At the r²SCAN level, Zr2InN (P63/mmc) shows a density of 7.40 g/cm³, an energy above competing phases of -18 meV/atom, a cohesive energy of 5.87 eV/atom and a states at Fermi level of 0.40 per eV per atom. As measured, Zr2InN (P63/mmc) has a density of 7.53 g/cm³ (theoretical density from lattice parameters).
At the r²SCAN level, In2VO5 (Pnma) shows a density of 6.40 g/cm³, an energy above competing phases of 9 meV/atom and a cohesive energy of 5.10 eV/atom. Measurements on it find a density of 6.52 g/cm³ (single crystal, measured density).
At the r²SCAN level, Cu2ZnSiTe3S (P1) shows a density of 5.45 g/cm³, an energy above competing phases of 45 meV/atom and a cohesive energy of 3.27 eV/atom.
According to r²SCAN, Au5ZnGa (Cmcm) has a density of 15.34 g/cm³, an energy above competing phases of 23 meV/atom, a cohesive energy of 3.19 eV/atom and a states at Fermi level of 0.27 per eV per atom.
According to r²SCAN+rVV10, PbLa2S4 (I-42d) has a density of 6.03 g/cm³, an energy above competing phases of 4 meV/atom and a cohesive energy of 5.41 eV/atom.
At the r²SCAN level, Fe23C6 (Fm-3m) shows a density of 7.73 g/cm³, an energy above competing phases of 103 meV/atom, a cohesive energy of 5.17 eV/atom and a states at Fermi level of 0.46 per eV per atom.
According to r²SCAN, Nd3GaO6 (Cmc21) has a density of 6.65 g/cm³ and an energy above competing phases of -20 meV/atom.
According to r²SCAN, cubic Mg2Sn has a density of 3.61 g/cm³, an energy above competing phases of -64 meV/atom and a cohesive energy of 2.47 eV/atom. Measurements on it find a density of 3.53 g/cm³ (antifluorite).
At the r²SCAN+U level, Li4NiFe3(PO4)4 (Pm) shows a density of 3.67 g/cm³ and an energy above competing phases of 1 meV/atom.
According to r²SCAN, Ru5Si3 (Pbam) has a density of 9.52 g/cm³, an energy above competing phases of 38 meV/atom, a cohesive energy of 6.14 eV/atom and a states at Fermi level of 0.66 per eV per atom.
According to r²SCAN, Cd4OS3 (P-43m) has a density of 5.13 g/cm³, an energy above competing phases of 68 meV/atom and a cohesive energy of 2.85 eV/atom.
At the r²SCAN+rVV10 level, wurtzite CdSe (P63mc) shows a density of 5.59 g/cm³, an energy above competing phases of -376 meV/atom and a cohesive energy of 2.74 eV/atom. Experiment gives CdSe (P63mc) a density of 5.66 g/cm³ (cadmoselite, wurtzite type, X-ray density) and a cohesive energy of 2.46 eV per atom (Born-Haber cycle).
According to r²SCAN, LaTiSbO6 (P312) has a density of 5.48 g/cm³, an energy above competing phases of 8 meV/atom and a cohesive energy of 5.98 eV/atom.
According to r²SCAN, HfCd (P4/nmm) has a density of 11.34 g/cm³, an energy above competing phases of -13 meV/atom, a cohesive energy of 3.81 eV/atom and a states at Fermi level of 0.50 per eV per atom.
According to r²SCAN, Li4TiO4 (Cmcm) has a density of 2.61 g/cm³, an energy above competing phases of -5 meV/atom and a cohesive energy of 5.07 eV/atom.
At the r²SCAN level, Ti3AlN (Pm-3m) shows a density of 4.41 g/cm³, an energy above competing phases of 54 meV/atom, a cohesive energy of 5.52 eV/atom and a states at Fermi level of 0.78 per eV per atom.